Computed values

Calculations on rhombohedral RaBaF₄ (R3̄m, No. 166) with r2SCAN yield a magnetic moment of 0.00 Bohr magnetons per atom. Calculations on monoclinic ordered CuTe₀.₅S₁.₅ (Cc, No. 9) with r2SCAN yield a mass per unit volume of 4.82 g/cm³, a formation energy ΔE_cp relative to the most competing phases of 52 meV atom⁻¹ and an atomization energy per atom of 3.29 eV/atom. Calculations on monoclinic MgMnO₂ (C2/m, No. 12) with r²SCAN+U yield an enthalpy of formation of -2.49 eV/atom. Calculations on orthorhombic LiFe₂Br₆ (Pnnm, No. 58) with r²SCAN+U+rVV10 yield a maximum local magnetic moment of 3.99 μB, a magnetization of 0.05 T and an energy of the lowest non-ferromagnetic order relative to the ferromagnetic state of -52 meV per magnetic atom. With a study of an altermagnet's splitting in HSE06 (with r²SCAN+rVV10's k-mesh correction), we obtain for monoclinic ordered CoI₁.₅Cl₀.₅ (P2₁, No. 4) (remark: from a coarse k-mesh) a mean altermagnetic spin-splitting energy calculated with the HSE06 hybrid functional of 0.025 eV. With r2SCAN, we obtain for triclinic ordered Na₀.₄Li₀.₆N₃ (P1̄, No. 2) a mass per unit volume of 1.92 g/cm³, a formation energy ΔE_cp relative to the most competing phases of 39 meV atom⁻¹ and an atomization energy per atom of 4.08 eV/atom. With r2SCAN, we obtain for BaIr4Ge4 (I4/m) a cell volume per atom of 19.1 A^3/atom. With r²SCAN+rVV10, we obtain for monoclinic Tl₂PdBr₅Cl (Cm, No. 8) a mass per unit volume of 6.15 g/cm³, a formation energy ΔE_cp relative to the most competing phases of 1 meV atom⁻¹ and an atomization energy per atom of 2.67 eV/atom. With PBE, we obtain for orthorhombic MgSiN₂ (Pna2₁, No. 33) an enthalpy of formation of -1.15 eV/atom. With r2SCAN, we obtain for monoclinic RhPtBi₃Sb (C2/m, No. 12) a magnetic moment of 0.00 Bohr magnetons per atom. Calculations on SrMnF5 (Immm) with r²SCAN+U yield a cell volume per atom of 16.2 A^3/atom. With r2SCAN, we obtain for tetragonal ScB₂ (I4₁/amd, No. 141) (non-spin-polarized) a mass per unit volume of 3.68 g/cm³, an atomization energy per atom of 6.25 eV/atom and a total DOS at the Fermi energy of 0.297 per eV per atom. Experimentally, ScB2 (hexagonal, P6/mmm) has a density of 3.67 g/cm³. Calculations on monoclinic ordered LiSn₀.₅Si₀.₅S₂ (Cm, No. 8) with r²SCAN+rVV10 yield a mass per unit volume of 2.93 g/cm³, a formation energy ΔE_cp relative to the most competing phases of 14 meV atom⁻¹ and an atomization energy per atom of 4.00 eV/atom. With r²SCAN+rVV10, we obtain for La3TiBi5 (P63/mcm) a mass per unit volume of 9.43 g/cm³, a formation energy ΔE_cp relative to the most competing phases of -19 meV atom⁻¹, an atomization energy per atom of 4.34 eV/atom and a total DOS at the Fermi energy of 0.33 per eV per atom. With r²SCAN+U+rVV10, we obtain for orthorhombic Tl₄Mg₂FeCl₁₁ (Amm2, No. 38) an energy of the lowest non-ferromagnetic order relative to the ferromagnetic state of -182 meV per magnetic atom. With r2SCAN, we obtain for monoclinic ordered Sr₁.₅Ca₁.₅Mn₂O₇ (Cm, No. 8) a calculated band gap E_g of 1.27 eV.